Simulation summary

| Compound | Symmetry | System | measured | Theory | Remark | Result |
|---|---|---|---|---|---|---|
| LiAlSe₂ (lithium aluminum selenide) | Pna2₁ | (010) surface plane, film thickness 12.4 Å | - | HSEsol | - | electron affinity χ 2.99 eV |
| Na₂AgAsS₄ | Pmn2₁ | - | - | revTPSS | - | median photon energy hν for optical transitions 5.769 eV |
| MnBi₂GeS₆ | R3 | V_Bi⁰ (site 1 of 2), 30-atom supercell | - | r²SCAN | not the ground state; doubtful: the cells may differ in a second way, such as a distortion that only some of them made, so their differences needn't come from the stated change | mean outward NN displacement Δr around the defect -0.127 angstrom; largest host-atom relaxation distance 2.881 angstrom |
| HCrO₂ | Cc | V_O⁰ (site 2 of 2), supercell size: 32 atoms, reference: pure elements | - | r2SCAN+rVV10 | - | ΔE_f 5.67 eV |
| Fe₂CoPd₈ | C2/m | - | - | GGA-PBEsol | - | cell parameter a 13.75 angstrom; cell length b 3.812 angstrom; lattice constant c 5.974 angstrom; ρ 11.20 g/cm3; average nearest-neighbor distance ⟨d_NN⟩ 2.618 angstrom; conventional unit-cell parameter β 104.6 degrees |
| GeSi₃C₃Sn | P1 | - | - | GGA-PBEsol | - | electronic DOS in a window of about ±0.4 eV centered on the Fermi energy 0.176 states/eV per atom |
| ZrSiO₄ (zirconium silicate) | Pmn2₁ | - | ZrSiO4 (phase not stated): formation enthalpy -2036 kJ/mol (298 K) | GGA-PBEsol | - | enthalpy of formation -2.87 eV atom⁻¹ |
| CuTa₂O₆ (copper(II) tantalate) | P1̄ | (100) surface plane, film thickness 7.3 Å | - | HSEsol | not the ground state | maximum site-projected spin moment 0.761 μB |
| Fe₄Co₄PtNi | Amm2 | - | - | GGA-PBEsol | - | enthalpy of formation -0.01 eV atom⁻¹ |
| TiMoCu | P4/nmm | Ti_Cu⁰, supercell size: 24 atoms, reference: pure elements | - | PET-OMAD-S (machine-learned potential) | - | ΔE_f 0.95 eV |
| ordered SrAg₂Te₀.₅S₁.₅ | Amm2 | - | - | HSE | - | mean bond length at the S site for 4-fold coordination 2.709 angstrom |
| Hf3TiIn | Cmcm | (001) surface, 8.7 Å film | - | GAM | doubtful: it includes the strain energy of another functional's geometry | surface energy 1.98 J m-2 |
| KCdAs | P4/nmm | (100) surface plane, film thickness 9.0 Å | - | r²SCAN | - | electron affinity χ 2.63 eV |
| Gd₂Si₂O₇ (gadolinium pyrosilicate) | P2₁/c | (010) surface plane, film thickness 16.5 Å | - | GGA-PBEsol | - | maximum site-projected spin moment 6.861 μB |
| Al₂GeS | I4̄2d | (110) surface plane, film thickness 3.9 Å | - | HSE | - | electron affinity χ 3.48 eV |
| Ba₂Cu₄GeSb₃ | C222 | Pb_Sb (4-fold site), on 1 of 9 sublattice sites | - | GGA-PBEsol | - | electronic DOS in a window of about ±0.4 eV centered on the Fermi energy 0.355 states/eV per atom |
| Au2AgIn | I-4m2 | (100) surface, 6.1 Å film | - | r2SCAN+SOC | - | electronic DOS in a window of about ±0.2 eV centered on the Fermi energy 0.371 states/eV per atom |
| V₆WSi | Pm3̄ | Mo_V, on 1 of 24 sublattice sites | - | r2SCAN+SOC | - | substitution energy 0.04 eV |
| Os₄Ga | I4/m | - | - | r²SCAN | - | enthalpy of formation 0.24 eV atom⁻¹ |
| Hf3ZrCN2 | R3m | - | - | r2SCAN+rVV10 | - | electronic DOS in a window of about ±0.4 eV centered on the Fermi energy 0.455 states/eV per atom |
| Y₂Rh₃Si | P6₃/mmc | (101̄0) surface plane, film thickness 9.5 Å | - | r2SCAN+SOC | - | electronic DOS in a window of about ±0.2 eV centered on the Fermi energy 0.648 states/eV per atom |
| BaMgS₂ | Pmmn | - | - | HSE | - | cell parameter a 4.237 angstrom; cell length b 5.045 angstrom; lattice constant c 9.496 angstrom; ρ 3.694 g/cm3; average nearest-neighbor distance ⟨d_NN⟩ 2.644 angstrom; smallest interatomic separation 2.470 angstrom |
| Hf6NbSn2 | P31m | neutral Nb-on-Hf antisite (11-fold site), 27-atom cell | - | GGA-PBEsol | - | electronic DOS in a window of about ±0.4 eV centered on the Fermi energy 0.795 states/eV per atom |
| La₂FeIr₃P₄ | P4̄m2 | - | - | HISS | - | electronic DOS in a window of about ±0.4 eV centered on the Fermi energy 0.296 states/eV per atom |